Task: estimate the r2SCAN + T-matrix and Boltzmann transport result for I on C's site in 4H-SiC (P63mc) (4H polytype, hexagonal (h) C site, charge +3, no free-carrier scattering, 1e20 defects/cm³, averaged over directions) (remark: this method missed its lab check on dopants that give free carriers; the defect's scattering is probably a little low).
Answer: lattice thermal conductivity at 200 K 203 W/(m K), lattice thermal conductivity at 400 K 108 W/(m K) and lattice thermal conductivity at 600 K 78.3 W/(m K)